Simulation summary

Task: estimate the PET-OMat-S (machine-learned potential) result for Fe4B3 (C2/c).
Answer: formation enthalpy -0.31 eV/atom

Q: What does PBEsol give for Zn5S4Te (I-4m2)?
A: The formation enthalpy is -0.70 eV/atom.

Q: What does WC give for Ga3Al3As3Sb2P (P31m)?
A: The formation enthalpy is -0.30 eV/atom.

Q: What does LDA give for Cs4Sb3P3 (Cm) (remark: doubtful: it includes the strain energy of another functional's geometry)?
A: The formation enthalpy is -0.37 eV/atom.

Task: estimate the SevenNet-l3i5 (machine-learned potential) result for HfZr2SnO8 (I-4).
Answer: formation enthalpy -2.91 eV/atom

Q: What does PET-OMat-S (machine-learned potential) give for BeZnTa6Ga2 (Amm2)?
A: The formation enthalpy is -0.16 eV/atom.

Task: estimate the r²SCAN result for Hg3ZnSe2Te2 (Pm) (remark: doubtful: it includes the strain energy of another functional's geometry).
Answer: formation enthalpy -0.29 eV/atom

Q: What does MACE-MPA-0 (machine-learned potential) give for PtCu2 (P21/m)?
A: The formation enthalpy is -0.12 eV/atom.

Q: What does LDA give for InAlP2 (R3m)?
A: The formation enthalpy is -0.38 eV/atom.

Task: estimate the r²SCAN result for La3Y3TaNbO14 (P1).
Answer: formation enthalpy -3.72 eV/atom

Task: estimate the PBEsol result for hexagonal LaCl3 (P63/m) (remark: doubtful: it includes the strain energy of another functional's geometry).
Answer: formation enthalpy -2.49 eV/atom
When it is measured, the formation enthalpy is -1071 kJ/mol, or -2.775 eV/atom (hexagonal).

Task: estimate the r²SCAN result for InSc3O6 (R3) (remark: doubtful: it includes the strain energy of another functional's geometry).
Answer: formation enthalpy -3.34 eV/atom